- tetragonal LaZn$_2$GaAs [P4/nmm, tetragonal]: PET-OMat-S (machine-learned potential) (remark: without LO-TO splitting) highest zone-center phonon frequency 229 cm⁻¹
- tetragonal TaPtGe [P4/nmm, tetragonal], at 6 GPa: PET-MAD-S 1.6 (machine-learned potential) volume 16.3 Å³ per atom
- zinc-blende BP [F$\bar{4}$3m, cubic], (001) plane strained biaxially by +2.4%, remaining dimensions unchanged: PBE energy relative to the unstrained cell 16.33 meV/atom, mean in-plane stress, positive in tension 8.984 GPa
- orthorhombic FeCoPdIr [Pmmm, orthorhombic]: PBEsol calculated band gap 0.00 eV
- trigonal Co$_2$NiSi$_6$ [P$\bar{3}$m1, trigonal], -1.2% isotropic strain within the (0001) plane: SevenNet-0 (machine-learned potential) volume 12.9 Å³ per atom
- orthorhombic MoGeSi [Cmmm, orthorhombic], uniaxial ε_[001] = +2.4%, ε$_⊥$ = 0: PBE mean distance to the nearest neighbour 2.642 Å, shortest distance from Si to its first shell of neighbours 2.591 Å, longest distance from Si to its first shell of neighbours 2.760 Å
- Cs4TiSnCl12 [P4/mmm]: PBE formation energy -1.76 eV per atom
- defect chalcopyrite ZnGa$_2$S$_4$, +1% isotropic strain within the (001) plane: r2SCAN strain normal to the (001) plane -0.965 %